Relaxed structures from a DFT study of these cases:
- tricarbonyl(trimethylenemethane)ruthenium adsorbed on hydroxylated rutile SnO2(110), with 4.7 terminal OH and 4.7 bridging OH per nm²
- the reaction O-H* + Ru(tmm)(CO)3 → O-Ru(CO)3(tmm·H)* (Ru(tmm)(CO)3 = tricarbonyl(trimethylenemethane)ruthenium) on hydroxylated rutile SnO2(110), with 4.7 terminal OH and 4.7 bridging OH per nm²
- the reaction Ru(tmm)(CO)3 → Ru(tmm)(CO)2* + CO (Ru(tmm)(CO)3 = tricarbonyl(trimethylenemethane)ruthenium) on hydroxylated rutile SnO2(110), with 4.7 terminal OH and 4.7 bridging OH per nm²

They can include metastable forms and reference structures, such as a clean host or a free molecule. Learned potentials proposed many of the starting structures, and made any amorphous part.

A slab (C7H30O111RuSn48), relaxed in r2SCAN+rVV10 with the first 90 atoms held:
197
Lattice="11.7086 0 0 4.0184 10.9974 0 0 0 35" pbc="T T F"
H 0.828 0.143 6.003
H 3.453 1.976 6.006
H 6.062 3.806 6
H 8.692 5.643 6.003
H 11.317 7.475 6.007
H 13.927 9.304 6.001
O 2.922 1.295 6.444
O 5.537 3.125 6.444
O 8.164 4.962 6.444
O 10.786 6.794 6.445
O 13.402 8.622 6.445
O 4.319 10.459 6.444
H 6.565 1.755 6.693
H 9.187 3.588 6.692
H 11.807 5.422 6.694
H 2.718 7.256 6.695
H 5.341 9.089 6.694
H 7.963 10.921 6.693
O 7.095 1.01 7.107
O 9.716 2.843 7.107
O 12.337 4.676 7.109
O 3.249 6.51 7.108
O 5.871 8.343 7.108
O 8.492 10.176 7.108
O 9.669 0.12 8.24
O 12.29 1.953 8.241
O 3.202 3.786 8.242
O 5.824 5.618 8.24
O 8.445 7.452 8.241
O 11.066 9.284 8.242
Sn 2.659 1.777 8.392
Sn 5.279 3.61 8.392
Sn 7.901 5.443 8.391
Sn 10.522 7.275 8.392
Sn 13.143 9.109 8.392
Sn 4.056 10.942 8.392
Sn 8.5 1.793 8.464
Sn 11.122 3.626 8.466
Sn 2.034 5.459 8.466
Sn 4.655 7.292 8.465
Sn 7.277 9.125 8.466
Sn 9.898 10.958 8.466
O 4.719 1.633 8.638
O 7.339 3.466 8.635
O 9.961 5.299 8.638
O 12.582 7.132 8.638
O 3.494 8.965 8.635
O 6.116 10.798 8.637
O 7.262 0.776 9.745
O 9.883 2.609 9.745
O 12.504 4.442 9.746
O 3.417 6.274 9.746
O 6.038 8.107 9.745
O 8.659 9.94 9.746
O 11.658 0.071 10.449
O 2.571 1.904 10.45
O 5.192 3.738 10.449
O 7.813 5.57 10.449
O 10.434 7.403 10.45
O 13.056 9.236 10.45
Sn 1.314 0.911 11.747
O 5.114 1.058 11.712
Sn 3.936 2.744 11.747
O 7.735 2.891 11.712
Sn 6.556 4.577 11.747
O 10.356 4.724 11.713
Sn 9.178 6.41 11.747
O 12.977 6.557 11.713
Sn 11.799 8.243 11.747
O 3.89 8.39 11.713
Sn 14.42 10.076 11.748
O 6.511 10.223 11.714
Sn 7.173 0.904 11.802
Sn 9.794 2.737 11.802
Sn 12.415 4.57 11.802
Sn 3.328 6.403 11.802
Sn 5.949 8.236 11.802
Sn 8.57 10.069 11.802
O 9.226 0.759 11.857
O 11.847 2.592 11.857
O 2.76 4.425 11.858
O 5.381 6.258 11.858
O 8.002 8.091 11.858
O 10.623 9.924 11.857
O 2.657 1.782 13.054
O 5.278 3.615 13.054
O 7.899 5.448 13.054
O 10.52 7.28 13.054
O 13.141 9.114 13.054
O 4.054 10.947 13.054
O 7.123 0.976 13.848
O 9.742 2.809 13.847
O 12.366 4.642 13.847
O 3.278 6.475 13.848
O 5.9 8.308 13.849
O 8.52 10.14 13.848
O 9.643 0.165 15.043
O 12.262 1.996 15.043
O 3.176 3.832 15.045
O 5.797 5.664 15.043
O 8.417 7.496 15.045
O 11.04 9.329 15.046
Sn 11.695 0.019 15.102
Sn 2.607 1.853 15.099
Sn 5.229 3.686 15.1
Sn 7.849 5.518 15.1
Sn 10.471 7.351 15.098
Sn 13.093 9.185 15.101
Sn 5.845 0.013 15.155
O 4.666 1.7 15.189
Sn 8.466 1.846 15.155
O 7.288 3.532 15.19
Sn 11.086 3.678 15.15
O 9.908 5.364 15.191
Sn 13.709 5.513 15.155
O 12.53 7.198 15.188
Sn 4.622 7.345 15.154
O 3.443 9.03 15.191
Sn 7.241 9.177 15.157
O 6.063 10.863 15.19
O 12.451 4.512 16.446
O 7.213 0.85 16.451
O 9.832 2.684 16.452
O 3.367 6.354 16.455
O 5.983 8.181 16.457
O 8.609 10.014 16.451
O 11.607 0.141 17.162
O 2.517 1.978 17.154
O 5.141 3.818 17.155
O 7.758 5.646 17.158
O 10.382 7.477 17.152
O 13.013 9.309 17.157
O 5.064 1.123 18.248
O 12.917 6.616 18.243
O 7.685 2.955 18.264
O 10.307 4.785 18.27
O 3.842 8.45 18.3
O 6.463 10.286 18.257
Sn 1.284 0.959 18.438
Sn 3.903 2.792 18.43
Sn 6.522 4.626 18.438
Sn 9.147 6.459 18.431
Sn 11.766 8.293 18.429
Sn 14.387 10.125 18.448
Sn 7.121 0.977 18.509
Sn 9.744 2.807 18.509
Sn 12.366 4.639 18.499
Sn 3.271 6.475 18.512
Sn 5.904 8.31 18.516
Sn 8.521 10.143 18.509
O 2.732 4.461 18.643
O 9.199 0.802 18.664
O 11.821 2.633 18.664
O 5.352 6.301 18.688
O 7.983 8.132 18.657
O 10.599 9.966 18.651
O 2.69 1.744 19.792
O 5.306 3.574 19.792
O 7.939 5.404 19.795
O 10.549 7.244 19.792
O 13.16 9.077 19.793
O 4.084 10.915 19.801
H 3.228 1 20.204
H 5.837 2.827 20.206
H 8.472 4.649 20.197
H 11.079 6.503 20.206
H 13.679 8.338 20.227
H 4.606 10.179 20.233
O 8.294 10.665 20.447
O 6.852 1.462 20.455
O 9.478 3.294 20.458
O 12.133 5.13 20.454
O 2.924 6.874 20.461
O 5.712 8.833 20.455
H 2.278 6.225 20.786
H 6.309 0.786 20.887
H 8.949 2.612 20.897
H 11.629 4.444 20.913
H 7.813 9.987 20.943
H 5.395 8.113 21.019
H 4.817 5.931 21.523
H 6.626 6.011 21.871
C 5.613 5.987 22.256
O 14.751 9.185 22.576
C 3.862 8.545 23.055
O 7.581 9.295 23.211
H 3.229 5.518 23.336
C 6.684 8.636 23.485
C 5.383 5.435 23.554
Ru 5.219 7.483 23.892
C 4.047 5.576 24.043
H 7.443 5.71 24.174
C 6.414 5.687 24.511
H 3.826 5.274 25.059
H 6.256 5.394 25.542
C 4.886 8.121 25.665
O 4.697 8.469 26.738

A slab (C7H30O111RuSn48), relaxed in r2SCAN+rVV10 with the first 90 atoms held:
197
Lattice="11.7086 0 0 4.0184 10.9974 0 0 0 35" pbc="T T F"
H 0.828 0.143 6.003
H 3.453 1.976 6.006
H 6.062 3.806 6
H 8.692 5.643 6.003
H 11.317 7.475 6.007
H 13.927 9.304 6.001
O 2.922 1.295 6.444
O 5.537 3.125 6.444
O 8.164 4.962 6.444
O 10.786 6.794 6.445
O 13.402 8.622 6.445
O 4.319 10.459 6.444
H 6.565 1.755 6.693
H 9.187 3.588 6.692
H 11.807 5.422 6.694
H 2.718 7.256 6.695
H 5.341 9.089 6.694
H 7.963 10.921 6.693
O 7.095 1.01 7.107
O 9.716 2.843 7.107
O 12.337 4.676 7.109
O 3.249 6.51 7.108
O 5.871 8.343 7.108
O 8.492 10.176 7.108
O 9.669 0.12 8.24
O 12.29 1.953 8.241
O 3.202 3.786 8.242
O 5.824 5.618 8.24
O 8.445 7.452 8.241
O 11.066 9.284 8.242
Sn 2.659 1.777 8.392
Sn 5.279 3.61 8.392
Sn 7.901 5.443 8.391
Sn 10.522 7.275 8.392
Sn 13.143 9.109 8.392
Sn 4.056 10.942 8.392
Sn 8.5 1.793 8.464
Sn 11.122 3.626 8.466
Sn 2.034 5.459 8.466
Sn 4.655 7.292 8.465
Sn 7.277 9.125 8.466
Sn 9.898 10.958 8.466
O 4.719 1.633 8.638
O 7.339 3.466 8.635
O 9.961 5.299 8.638
O 12.582 7.132 8.638
O 3.494 8.965 8.635
O 6.116 10.798 8.637
O 7.262 0.776 9.745
O 9.883 2.609 9.745
O 12.504 4.442 9.746
O 3.417 6.274 9.746
O 6.038 8.107 9.745
O 8.659 9.94 9.746
O 11.658 0.071 10.449
O 2.571 1.904 10.45
O 5.192 3.738 10.449
O 7.813 5.57 10.449
O 10.434 7.403 10.45
O 13.056 9.236 10.45
Sn 1.314 0.911 11.747
O 5.114 1.058 11.712
Sn 3.936 2.744 11.747
O 7.735 2.891 11.712
Sn 6.556 4.577 11.747
O 10.356 4.724 11.713
Sn 9.178 6.41 11.747
O 12.977 6.557 11.713
Sn 11.799 8.243 11.747
O 3.89 8.39 11.713
Sn 14.42 10.076 11.748
O 6.511 10.223 11.714
Sn 7.173 0.904 11.802
Sn 9.794 2.737 11.802
Sn 12.415 4.57 11.802
Sn 3.328 6.403 11.802
Sn 5.949 8.236 11.802
Sn 8.57 10.069 11.802
O 9.226 0.759 11.857
O 11.847 2.592 11.857
O 2.76 4.425 11.858
O 5.381 6.258 11.858
O 8.002 8.091 11.858
O 10.623 9.924 11.857
O 2.657 1.782 13.054
O 5.278 3.615 13.054
O 7.899 5.448 13.054
O 10.52 7.28 13.054
O 13.141 9.114 13.054
O 4.054 10.947 13.054
O 5.897 8.304 13.844
O 7.128 0.971 13.864
O 9.754 2.805 13.865
O 12.369 4.632 13.87
O 3.267 6.46 13.857
O 8.535 10.148 13.854
Sn 11.697 0.015 15.097
O 9.643 0.159 15.106
Sn 2.612 1.848 15.098
O 12.267 1.994 15.11
Sn 5.234 3.679 15.097
O 3.179 3.828 15.107
Sn 7.854 5.514 15.097
O 5.796 5.664 15.092
Sn 4.61 7.336 15.123
Sn 10.476 7.345 15.1
O 8.42 7.498 15.087
Sn 7.252 9.182 15.11
Sn 13.093 9.178 15.101
O 11.036 9.329 15.1
Sn 5.849 0.014 15.166
O 4.67 1.694 15.229
Sn 8.47 1.846 15.155
O 7.291 3.531 15.235
Sn 11.091 3.678 15.178
O 9.91 5.362 15.234
Sn 13.704 5.506 15.171
O 12.532 7.195 15.234
O 3.444 9.025 15.227
O 6.067 10.858 15.229
O 5.977 8.214 16.426
O 7.198 0.866 16.493
O 9.826 2.673 16.491
O 12.453 4.536 16.511
O 3.362 6.379 16.49
O 8.568 10.029 16.489
O 11.639 0.1 17.202
O 2.552 1.93 17.198
O 5.159 3.782 17.191
O 7.766 5.644 17.191
O 10.396 7.468 17.195
O 13.016 9.283 17.202
O 10.305 4.768 18.32
O 5.047 1.096 18.416
O 7.7 2.943 18.397
Sn 6.537 4.609 18.448
Sn 9.166 6.433 18.45
O 12.968 6.631 18.431
Sn 5.918 8.268 18.41
O 3.88 8.472 18.43
Sn 1.276 0.969 18.457
Sn 7.122 0.962 18.527
Sn 3.901 2.801 18.46
Sn 9.763 2.794 18.534
Sn 3.304 6.462 18.53
Sn 11.766 8.281 18.48
Sn 8.533 10.1 18.525
Sn 14.371 10.13 18.455
Sn 12.374 4.641 18.564
O 6.457 10.248 18.57
O 11.838 2.627 18.699
O 5.384 6.295 18.684
O 7.961 8.108 18.747
O 10.592 9.949 18.723
O 9.189 0.793 18.766
O 2.747 4.472 18.753
O 2.672 1.749 19.869
O 5.301 3.597 19.857
O 7.921 5.415 19.865
O 10.541 7.226 19.86
O 13.165 9.103 19.874
O 4.027 10.975 19.883
H 3.195 0.998 20.228
H 5.81 2.852 20.267
H 8.417 4.696 20.318
H 11.079 6.467 20.251
H 13.683 8.387 20.305
H 4.53 10.261 20.307
O 6.682 1.273 20.534
O 9.615 3.232 20.535
O 12.033 5.07 20.523
O 3.309 6.991 20.558
H 5.254 0.074 20.68
O 5.506 8.402 20.662
O 8.446 10.538 20.679
H 11.376 4.421 20.826
H 4.685 7.794 20.769
H 7.5 7.928 20.877
H 7.496 1.376 21.041
H 9.783 2.456 21.08
H 3.002 6.267 21.118
C 6.595 7.967 21.482
H 6.395 6.942 21.816
H 5.203 10.135 22.423
C 3.828 1.586 22.617
O 3.677 2.712 22.673
C 6.831 8.781 22.719
H 8.713 7.785 22.922
Ru 8.168 10.677 22.865
C 10.082 10.764 22.984
C 6.009 9.856 23.089
O 11.2 10.762 23.204
C 8.043 8.495 23.397
H 5.839 10.09 24.132
H 8.075 8.487 24.48
C 8.058 10.961 24.689
O 3.983 0.152 25.817

A slab (C7H30O111RuSn48), relaxed in r2SCAN+rVV10 with the first 90 atoms held:
197
Lattice="11.7086 0 0 4.0184 10.9974 0 0 0 35" pbc="T T F"
H 0.828 0.143 6.003
H 3.453 1.976 6.006
H 6.062 3.806 6
H 8.692 5.643 6.003
H 11.317 7.475 6.007
H 13.927 9.304 6.001
O 2.922 1.295 6.444
O 5.537 3.125 6.444
O 8.164 4.962 6.444
O 10.786 6.794 6.445
O 13.402 8.622 6.445
O 4.319 10.459 6.444
H 6.565 1.755 6.693
H 9.187 3.588 6.692
H 11.807 5.422 6.694
H 2.718 7.256 6.695
H 5.341 9.089 6.694
H 7.963 10.921 6.693
O 7.095 1.01 7.107
O 9.716 2.843 7.107
O 12.337 4.676 7.109
O 3.249 6.51 7.108
O 5.871 8.343 7.108
O 8.492 10.176 7.108
O 9.669 0.12 8.24
O 12.29 1.953 8.241
O 3.202 3.786 8.242
O 5.824 5.618 8.24
O 8.445 7.452 8.241
O 11.066 9.284 8.242
Sn 2.659 1.777 8.392
Sn 5.279 3.61 8.392
Sn 7.901 5.443 8.391
Sn 10.522 7.275 8.392
Sn 13.143 9.109 8.392
Sn 4.056 10.942 8.392
Sn 8.5 1.793 8.464
Sn 11.122 3.626 8.466
Sn 2.034 5.459 8.466
Sn 4.655 7.292 8.465
Sn 7.277 9.125 8.466
Sn 9.898 10.958 8.466
O 4.719 1.633 8.638
O 7.339 3.466 8.635
O 9.961 5.299 8.638
O 12.582 7.132 8.638
O 3.494 8.965 8.635
O 6.116 10.798 8.637
O 7.262 0.776 9.745
O 9.883 2.609 9.745
O 12.504 4.442 9.746
O 3.417 6.274 9.746
O 6.038 8.107 9.745
O 8.659 9.94 9.746
O 11.658 0.071 10.449
O 2.571 1.904 10.45
O 5.192 3.738 10.449
O 7.813 5.57 10.449
O 10.434 7.403 10.45
O 13.056 9.236 10.45
Sn 1.314 0.911 11.747
O 5.114 1.058 11.712
Sn 3.936 2.744 11.747
O 7.735 2.891 11.712
Sn 6.556 4.577 11.747
O 10.356 4.724 11.713
Sn 9.178 6.41 11.747
O 12.977 6.557 11.713
Sn 11.799 8.243 11.747
O 3.89 8.39 11.713
Sn 14.42 10.076 11.748
O 6.511 10.223 11.714
Sn 7.173 0.904 11.802
Sn 9.794 2.737 11.802
Sn 12.415 4.57 11.802
Sn 3.328 6.403 11.802
Sn 5.949 8.236 11.802
Sn 8.57 10.069 11.802
O 9.226 0.759 11.857
O 11.847 2.592 11.857
O 2.76 4.425 11.858
O 5.381 6.258 11.858
O 8.002 8.091 11.858
O 10.623 9.924 11.857
O 2.657 1.782 13.054
O 5.278 3.615 13.054
O 7.899 5.448 13.054
O 10.52 7.28 13.054
O 13.141 9.114 13.054
O 4.054 10.947 13.054
O 7.123 0.977 13.846
O 9.744 2.81 13.848
O 12.366 4.643 13.849
O 3.278 6.475 13.849
O 5.898 8.307 13.849
O 8.518 10.141 13.847
O 9.642 0.166 15.043
O 12.263 1.998 15.042
O 3.175 3.831 15.045
O 5.798 5.665 15.046
O 8.417 7.497 15.043
O 11.037 9.329 15.043
Sn 11.695 0.02 15.1
Sn 2.607 1.853 15.099
Sn 5.228 3.687 15.098
Sn 7.85 5.519 15.101
Sn 10.47 7.351 15.101
Sn 13.091 9.185 15.099
Sn 5.843 0.013 15.152
O 4.666 1.7 15.19
Sn 8.467 1.847 15.153
O 7.288 3.533 15.189
Sn 11.088 3.679 15.153
O 9.909 5.364 15.192
Sn 13.708 5.512 15.158
O 12.528 7.197 15.19
Sn 4.621 7.346 15.158
O 3.442 9.031 15.189
Sn 7.24 9.177 15.155
O 6.064 10.864 15.191
O 7.212 0.848 16.445
O 9.833 2.688 16.453
O 12.449 4.515 16.456
O 3.365 6.349 16.454
O 5.987 8.185 16.457
O 8.606 10.014 16.451
O 11.609 0.15 17.155
O 2.515 1.979 17.155
O 5.14 3.817 17.152
O 7.767 5.647 17.159
O 10.379 7.474 17.159
O 13.004 9.31 17.151
O 7.678 2.954 18.249
O 5.066 1.122 18.252
O 10.307 4.785 18.293
O 12.924 6.618 18.257
O 3.837 8.453 18.259
O 6.463 10.286 18.276
Sn 1.282 0.961 18.438
Sn 3.905 2.793 18.428
Sn 6.522 4.629 18.433
Sn 9.143 6.461 18.445
Sn 11.767 8.291 18.432
Sn 14.386 10.125 18.432
Sn 7.123 0.975 18.499
Sn 9.739 2.809 18.509
Sn 12.368 4.643 18.516
Sn 3.276 6.477 18.511
Sn 5.896 8.311 18.519
Sn 8.523 10.141 18.508
O 9.198 0.8 18.647
O 11.819 2.636 18.684
O 2.736 4.464 18.657
O 5.355 6.302 18.661
O 7.974 8.135 18.676
O 10.598 9.965 18.652
O 2.702 1.737 19.79
O 5.308 3.576 19.791
O 7.927 5.405 19.797
O 10.55 7.248 19.798
O 13.162 9.084 19.784
O 4.082 10.911 19.789
H 3.241 0.988 20.195
H 5.841 2.831 20.2
H 8.451 4.654 20.209
H 11.08 6.509 20.221
H 13.691 8.358 20.226
H 4.611 10.16 20.205
O 8.302 10.67 20.447
O 6.877 1.465 20.451
O 9.415 3.23 20.463
O 12.156 5.162 20.462
O 3.02 6.953 20.456
O 5.602 8.794 20.464
H 8.788 2.576 20.812
H 6.345 0.787 20.894
H 2.462 6.287 20.883
H 5.043 8.124 20.886
H 11.754 4.457 20.987
H 7.849 9.994 20.969
H 11.477 2.188 21.486
H 1.549 2.507 21.84
C 12.261 2.321 22.222
O 14.529 9.665 22.411
C 15.162 10.456 22.945
H 9.826 2.265 23.29
O 7.203 10.457 23.255
C 11.91 2.809 23.52
C 6.19 10.942 23.48
Ru 0.49 0.773 23.846
C 10.635 2.377 24.001
H 2.268 2.989 24.15
C 1.258 2.784 24.482
H 10.351 2.615 25.019
H 12.743 3.032 25.512
C 0.263 0.054 25.603
O 4.136 10.655 26.666

A slab (C7H30O111RuSn48), relaxed in r2SCAN+rVV10 with the first 90 atoms held:
197
Lattice="11.7086 0 0 4.0184 10.9974 0 0 0 35" pbc="T T F"
H 0.828 0.143 6.003
H 3.453 1.976 6.006
H 6.062 3.806 6
H 8.692 5.643 6.003
H 11.317 7.475 6.007
H 13.927 9.304 6.001
O 2.922 1.295 6.444
O 5.537 3.125 6.444
O 8.164 4.962 6.444
O 10.786 6.794 6.445
O 13.402 8.622 6.445
O 4.319 10.459 6.444
H 6.565 1.755 6.693
H 9.187 3.588 6.692
H 11.807 5.422 6.694
H 2.718 7.256 6.695
H 5.341 9.089 6.694
H 7.963 10.921 6.693
O 7.095 1.01 7.107
O 9.716 2.843 7.107
O 12.337 4.676 7.109
O 3.249 6.51 7.108
O 5.871 8.343 7.108
O 8.492 10.176 7.108
O 9.669 0.12 8.24
O 12.29 1.953 8.241
O 3.202 3.786 8.242
O 5.824 5.618 8.24
O 8.445 7.452 8.241
O 11.066 9.284 8.242
Sn 2.659 1.777 8.392
Sn 5.279 3.61 8.392
Sn 7.901 5.443 8.391
Sn 10.522 7.275 8.392
Sn 13.143 9.109 8.392
Sn 4.056 10.942 8.392
Sn 8.5 1.793 8.464
Sn 11.122 3.626 8.466
Sn 2.034 5.459 8.466
Sn 4.655 7.292 8.465
Sn 7.277 9.125 8.466
Sn 9.898 10.958 8.466
O 4.719 1.633 8.638
O 7.339 3.466 8.635
O 9.961 5.299 8.638
O 12.582 7.132 8.638
O 3.494 8.965 8.635
O 6.116 10.798 8.637
O 7.262 0.776 9.745
O 9.883 2.609 9.745
O 12.504 4.442 9.746
O 3.417 6.274 9.746
O 6.038 8.107 9.745
O 8.659 9.94 9.746
O 11.658 0.071 10.449
O 2.571 1.904 10.45
O 5.192 3.738 10.449
O 7.813 5.57 10.449
O 10.434 7.403 10.45
O 13.056 9.236 10.45
Sn 1.314 0.911 11.747
O 5.114 1.058 11.712
Sn 3.936 2.744 11.747
O 7.735 2.891 11.712
Sn 6.556 4.577 11.747
O 10.356 4.724 11.713
Sn 9.178 6.41 11.747
O 12.977 6.557 11.713
Sn 11.799 8.243 11.747
O 3.89 8.39 11.713
Sn 14.42 10.076 11.748
O 6.511 10.223 11.714
Sn 7.173 0.904 11.802
Sn 9.794 2.737 11.802
Sn 12.415 4.57 11.802
Sn 3.328 6.403 11.802
Sn 5.949 8.236 11.802
Sn 8.57 10.069 11.802
O 9.226 0.759 11.857
O 11.847 2.592 11.857
O 2.76 4.425 11.858
O 5.381 6.258 11.858
O 8.002 8.091 11.858
O 10.623 9.924 11.857
O 2.657 1.782 13.054
O 5.278 3.615 13.054
O 7.899 5.448 13.054
O 10.52 7.28 13.054
O 13.141 9.114 13.054
O 4.054 10.947 13.054
O 7.123 0.976 13.848
O 9.744 2.809 13.848
O 12.366 4.641 13.848
O 3.278 6.475 13.849
O 5.899 8.307 13.848
O 8.52 10.141 13.848
O 9.641 0.165 15.042
O 12.261 1.996 15.044
O 3.177 3.831 15.045
O 5.797 5.663 15.043
O 8.417 7.496 15.045
O 11.04 9.33 15.045
Sn 11.694 0.019 15.1
Sn 2.607 1.853 15.097
Sn 5.23 3.686 15.099
Sn 7.85 5.518 15.1
Sn 10.471 7.352 15.099
Sn 13.092 9.184 15.101
Sn 5.845 0.013 15.154
O 4.666 1.699 15.19
Sn 8.466 1.846 15.155
O 7.288 3.531 15.19
Sn 11.086 3.678 15.154
O 9.908 5.365 15.19
Sn 13.709 5.513 15.156
O 12.53 7.198 15.189
Sn 4.621 7.344 15.156
O 3.442 9.03 15.19
Sn 7.241 9.177 15.155
O 6.063 10.863 15.189
O 12.454 4.513 16.449
O 8.609 10.014 16.45
O 7.211 0.853 16.453
O 9.83 2.684 16.453
O 3.366 6.352 16.456
O 5.984 8.182 16.454
O 11.603 0.141 17.157
O 2.518 1.98 17.15
O 5.146 3.814 17.156
O 7.76 5.643 17.158
O 10.383 7.478 17.155
O 13.007 9.311 17.158
O 5.061 1.12 18.259
O 7.686 2.954 18.28
O 10.307 4.786 18.26
O 12.922 6.616 18.253
O 3.842 8.452 18.286
O 6.461 10.286 18.25
Sn 1.28 0.958 18.429
Sn 3.903 2.792 18.425
Sn 6.524 4.629 18.442
Sn 9.146 6.458 18.433
Sn 11.766 8.292 18.434
Sn 14.386 10.124 18.444
Sn 7.122 0.977 18.51
Sn 9.746 2.809 18.512
Sn 12.366 4.64 18.504
Sn 3.276 6.475 18.516
Sn 5.902 8.309 18.512
Sn 8.52 10.14 18.506
O 9.2 0.802 18.668
O 11.823 2.632 18.653
O 2.734 4.463 18.66
O 5.354 6.302 18.672
O 7.98 8.131 18.652
O 10.596 9.965 18.661
O 2.685 1.742 19.785
O 5.302 3.578 19.793
O 7.936 5.407 19.797
O 10.552 7.241 19.794
O 13.169 9.07 19.796
O 4.085 10.912 19.796
H 3.214 0.994 20.197
H 5.822 2.833 20.218
H 8.471 4.662 20.207
H 11.082 6.497 20.206
H 13.696 8.317 20.205
H 4.615 10.171 20.216
O 6.839 1.441 20.456
O 9.525 3.322 20.457
O 12.114 5.112 20.459
O 2.954 6.927 20.46
O 5.695 8.84 20.453
O 8.243 10.612 20.458
H 2.366 6.26 20.844
H 6.321 0.742 20.881
H 11.558 4.44 20.881
H 7.665 9.944 20.858
H 9.071 2.636 20.967
H 5.325 8.118 20.979
H 3.547 3.12 21.915
O 5.699 6.179 21.974
H 4.484 1.593 22.332
C 4.088 2.548 22.659
C 5.652 5.273 22.672
O 8.15 2.412 23.115
C 7.162 2.933 23.371
H 2.803 4.639 23.683
Ru 5.523 3.786 23.864
C 3.744 2.717 24.035
C 3.36 4.045 24.398
H 5.028 1.098 24.692
C 4.608 2.058 24.964
H 3.193 4.275 25.443
C 6.232 4.686 25.394
H 4.47 2.236 26.023
O 6.617 5.21 26.335
